ordered W0.75Mo0.25Se2 in P-6m2, uniaxial strain ε = +1% along [11-20]
functional: rev-vdW-DF2
remark: doubtful
electron band mass: 0.56 m_e

ordered Hf0.5Zr0.5O2 in P2_1/m, (010) biaxial strain, ε = -1.5%
functional: TPSS
remark: doubtful: the differences between the cells may be largely numerical noise or rounding
electron band mass: 0.85 m_e

SnLi2F6 in P-31m, uniaxial strain ε = +0.5% along [11-20]
functional: DFT-PBE
electron band mass: 0.80 m_e

K2NiF4-type ZrSr2O4, (001) biaxial strain, ε = -1.5%
functional: GLLB-SC
remark: doubtful
electron band mass: 0.62 m_e

ordered MgS0.75Te0.25 in Pm, uniaxial strain ε = +1.5% along [010]
functional: PW91
electron band mass: 0.23 m_e

HfSe2, ultrathin sheet
functional: DFT-PBE
electron band mass: 0.33 m_e

rutile SnO2 in P4_2/mnm, +1.12% [100]/[001] shear strain
functional: DFT-PBEsol
electron band mass: 0.18 m_e
measured: unstrained SnO2 (rutile, P42/mnm): electron mass 0.24 m_e

MnLi2Cl4 in Fmmm, (001) biaxial strain, ε = -1.5%
functional: DFT-PBEsol
remark: doubtful
electron band mass: 6.36 m_e

CsAlH4 in I-4m2
functional: DFT-PBE
electron band mass: 0.48 m_e

YNa3F6 in Fm-3m
functional: DFT (r2SCAN)
electron band mass: 0.61 m_e

ordered MgTe0.25Se0.75 in R3m
functional: DFT-PBEsol
electron band mass: 0.18 m_e

PbFe2TiO6 in R3
functional: DFT-PBEsol
remark: doubtful
electron band mass: 4.87 m_e

Mo2V2O11 in R-3m, uniaxial strain ε = -1.5% along [0001]
functional: r2SCAN+D3(BJ)-ATM
electron band mass: 0.69 m_e

ordered Ge2.5Si0.5N4 in F-43m, [111] axis strained by +4.5%, remaining dimensions unchanged
functional: PBE+D3(BJ)
electron band mass: 0.34 m_e

Y3Si6N11 in P4bm, (110) biaxial strain, ε = -1.5%
functional: DFT-PBEsol
electron band mass: 1.93 m_e

Ba3SrO4 in Pm-3m, +3% uniaxial strain along [001]
functional: DFT-PBE
electron band mass: 0.52 m_e

TiSnPb2O6 in P4/mmm
functional: DFT-PBE
electron band mass: 0.30 m_e

Sc5BN6 in P3m1
functional: rSCAN
electron band mass: 0.33 m_e

anatase TiO2 in I4_1/amd, under 9 GPa pressure
functional: DFT (r2SCAN)
electron band mass: 0.57 m_e
measured: TiO2 (anatase, I41/amd) at ambient pressure: electron mass 1 m_e (approximate)

InAl5Te3Se3, ultrathin sheet, biaxial in-plane strain ε = +4%
functional: DFT (LDA)
electron band mass: 0.20 m_e

Li2Be2CS in P4mm
functional: PBE+D3(BJ)
electron band mass: 0.77 m_e

ordered Mg0.5Zn0.5SnO3 in R3, under biaxial strain of +3.6% in the (0001) plane, other dimensions fixed
functional: PBE+D3
electron band mass: 0.18 m_e

Ta2O5 in Cmmm
functional: PW91
remark: doubtful
electron band mass: 0.42 m_e

Pb3Cs4GeBr12 in Im-3m
functional: LAK
electron band mass: 0.24 m_e